PbCd4Te2Se3 (Cm) / DFT (r2SCAN) / V/N: 32.7 Å^3/atom
Lu₄CNO₂ (I4/mmm, tetragonal) / DFT (r2SCAN) / phonon-limited in-plane resistivity ρab at 300 K: 17.69 uOhm cm / ρc (phonon-limited, 300 K): 17.79 uOhm cm / electron-phonon coupling strength λ: 0.309 / electron mean free path (EMFP) at 300 K: 11.90 nm
scandium titanium carbide (Sc₂Ti₄C₃) (C2/m, monoclinic), lattice fixed to that of Zr₄Sc₂C₃ / DFT (r2SCAN) / calculated energy band gap: 0.00 eV
intermetallic Zn₃CdSn₈ (Pm3̄m, cubic) / hybrid DFT (HSE06) (remark: doubtful: differences from other cells or methods may come from unequal k-meshes, smearings or other settings) / minimum optical phonon frequency ω_min at the Γ point (imaginary modes negative): 42.21 1/cm
intermetallic YHfAl (P4/nmm, tetragonal) / optB88-vdW / N(E) within ~0.2 eV of EF: 1.056 states/eV per atom
Ca₄SSe₂Te (P4̄m2, tetragonal) / DFT (PBEsol) (remark: doubtful: the cell is unstable against strain in DFT) / elastic stiffness c11: 33.37 GPa / elastic stiffness c12: 83.57 GPa / elastic stiffness c13: 23.08 GPa / elastic stiffness c33: 20.35 GPa / elastic stiffness c44: 1.41 GPa
intermetallic YScPdPt (Amm2, orthorhombic) / r2SCAN+SOC / V/N: 20.4 Å^3/atom
mercury cadmium zinc selenide (HgCdZn₆Se₈) (P4̄2m, tetragonal) / DFT (r2SCAN) / V/N: 24.2 Å^3/atom